Calculated properties

## orthorhombic Co7Cu3 (Amm2)
PET-OMat-S (machine-learned potential) results
ΘD (elastic): 428.6 K

## IrBi2 (C2/m)
r2SCAN results
ΘD (elastic): 120.3 K

## monoclinic Pt2GaSi (P21/m)
PBEsol results
ΘD (elastic): 306.5 K

## BeZn3S4 (I-42m)
PBEsol results
ΘD (elastic): 411.4 K

## Zr2AuB2 (Cmmm)
PBEsol results
ΘD (elastic): 389.2 K

## monoclinic FrK2Ag2AuBi2 (C2/m)
HSE06 results
ΘD (elastic): 120.3 K

## tetragonal HfZr2Cu (P4/mmm)
PBEsol results
ΘD (elastic): 287.8 K

## tetragonal Cd5OS4 (I-4m2)
PBEsol results
ΘD (elastic): 212.4 K